DFT results

## monoclinic Sr$_2$Ru$_3$O$_8$ (strontium ruthenium oxide) (space group C2/m, no. 12)
hybrid DFT (HSE06) results
calculated E$_{gap}$: 1.96 eV

## Cs3InO3 (space group C2/m)
DFT (r2SCAN) results
net spin moment: 0.00 μB per atom

## W2NiRh2Ir3 (space group Amm2), (100) surface, no spin
DFT (r2SCAN) results
γ$_{surf}$: 2.67 J m⁻²

## Ba2AgAsSe (space group P63/mmc)
r2SCAN+rVV10 results
G-modulus: 29 GPa
Young's modulus of elasticity: 73 GPa

## monoclinic Hf$_4$N$_5$ (hafnium nitride) (space group C2/m, no. 12)
DFT (r2SCAN) results
density ρ: 11.42 g/cm³
energy relative to competing phases: 54 meV atom⁻¹
cohesive energy: 7.32 eV per atom
electronic density of states at the Fermi level N(E$_F$): 0.14 per eV per atom

## CoNi (space group Pmma), (011) surface
DFT (r2SCAN) results
γ$_{surf}$: 2.41 J m⁻²

## monoclinic SrCaCeIrO$_6$ (space group P2$_1$, no. 4)
r2SCAN+U results
net spin moment: 0.10 μB per atom

## T12-Ge
r2SCAN+rVV10 results
K$_0$: 71 GPa
experiment: Ge (Fd-3m): bulk modulus = 74.9 GPa (298 K)

## monoclinic Ca$_4$ScGaAl$_2$O$_{10}$ (space group P2$_1$/c, no. 14)
hybrid DFT (HSE06) results
density ρ: 3.68 g/cm³
energy relative to competing phases: 32 meV atom⁻¹

## tetragonal TlGaSe$_2$ (thallium gallium selenide) (space group I4/mcm, no. 140), elements: metals
DFT (r2SCAN) results
ΔE for the lowest-energy site swap of two unlike atoms: 2.06 eV

## monoclinic TaMoN$_2$ (tantalum molybdenum nitride) (space group C2/m, no. 12)
DFT (r2SCAN) results
formation energy: -0.87 eV per atom

## orthorhombic Mn$_4$ScN$_5$ (manganese scandium nitride) (space group Immm, no. 71), (011) surface plane
DFT (r2SCAN) results
vacuum work function: 4.39 eV